DFT results

Ta2Mo4B3C (space group Amm2) was studied in PET-MAD-S 1.6 (machine-learned potential), where its ΔH$_{f}$ equals -0.33 eV atom⁻¹.

Within vdW-DF-cx, Cd2ZnS2Te (space group P3m1) (remark: doubtful: it includes the strain energy of another functional's geometry) is found to have a ΔH$_{f}$ of -0.58 eV atom⁻¹.

Within HSE, MgAg$_{3}$ (space group P6$_{3}$/mmc, no. 194) (remark: doubtful: it includes the strain energy of another functional's geometry) is found to have a ΔH$_{f}$ of -0.14 eV atom⁻¹.

Ag$_{4}$Al$_{3}$InSe$_{8}$ (space group C2, no. 5) was studied in GGA-PBEsol, where its ΔH$_{f}$ equals -0.52 eV atom⁻¹.

InAu$_{2}$Sb (space group P4/mmm, no. 123) was studied in HSE (remark: doubtful: it includes the strain energy of another functional's geometry), where its ΔH$_{f}$ equals -0.07 eV atom⁻¹.

diantimony triselenide (Sb$_{2}$Se$_{3}$) (space group P2$_{1}$/m, no. 11) was studied in LDA (remark: doubtful: it includes the strain energy of another functional's geometry), where its ΔH$_{f}$ equals -0.19 eV atom⁻¹. When Sb2Se3 (Pnma) is measured, the formation enthalpy is -127.7 kJ/mol (298 K).

Sr$_{3}$Ta$_{2}$TiO$_{9}$ (space group P$\bar{3}$m1, no. 164) was studied in OFR2 (remark: doubtful: it includes the strain energy of another functional's geometry), where its ΔH$_{f}$ equals -3.12 eV atom⁻¹.

Ti$_{3}$VRu$_{8}$Ni$_{4}$ (space group I4/mmm, no. 139) was studied in r²SCAN, where its ΔH$_{f}$ equals -0.28 eV atom⁻¹.

HfV6Ge6 (space group P6/mmm) was studied in r²SCAN, where its ΔH$_{f}$ equals -0.46 eV atom⁻¹.

Na$_{4}$OBr$_{2}$ (space group I4/mmm, no. 139) was studied in MACE-MPA-0 (machine-learned potential), where its ΔH$_{f}$ equals -1.56 eV atom⁻¹.

Mg3La2Zn3 (space group R3m) was studied in r2SCAN+SOC (remark: doubtful: it includes the strain energy of another functional's geometry), where its ΔH$_{f}$ equals -0.28 eV atom⁻¹.

Within MACE-MPA-0 (machine-learned potential), Ru$_{3}$Rh (space group Imm2, no. 44) is found to have a ΔH$_{f}$ of 0.01 eV atom⁻¹.